Compound, System, Theory, Remark, Electrostatic potential jump from the vacuum below to the vacuum above [mV]
bilayer of GaSe-type Ga2SSe (S-Ga-Ga-Se from the bottom) on HfS2 in AbC AccA stacking, "anion positions in capital letters, lowest plane first, strained to remove the lattice mismatch", HSE06-D3(BJ) on r2SCAN+rVV10 geometries, not checked against measurements, 199.3
parallel bilayer of H-WTe2 on SnS2 in AbC AbA stacking, "anion positions in capital letters, lowest plane first, strained to remove the lattice mismatch", HSE06-D3(BJ) on r2SCAN+rVV10 geometries, not checked against measurements; rough at this method's coarser settings, 53.5